1. AlTaO4 [Pbcn], (010) surface, 16.9 Å film: DFT (PBE) theoretical band gap 3.3 eV
2. monoclinic titanium monoxide(100) slab, 14.1 Å film: r2SCAN meta-GGA vacuum work function 2.6 eV; vs experimental value: TiO (phase not stated): work function 4.7 eV (photoemission spectroscopy)
3. ferroelectric orthorhombic zirconia(100) slab, 5.3 Å film: HSE06@PBE valence band maximum below the vacuum level 8.5 eV
4. 4H-germanium, neutral Ge vacancy (site 1 of 2), 72-atom cell, from the pure elements: PET-OMAD-S (machine-learned potential) defect formation energy 1.9 eV
5. HfZr2Se6 [C2/m], nanosheet, 1 layer: HSE06@PBE E_vac − E_CBM 4.7 eV
6. bismuth antimonide(11-20) slab [R3m], 13.3 Å film: PBEsol+D3 valence band maximum below the vacuum level 4.5 eV
7. Si5C3 [P1], neutral Si monovacancy (next to 4 C), 32-atom cell: r2SCAN meta-GGA average DOS within approximately ±0.4 eV of the Fermi level 0.089 states/eV per atom
8. NaAgP4Bi2Se12 [P1]: r2SCAN+rVV10 theoretical band gap 2.0 eV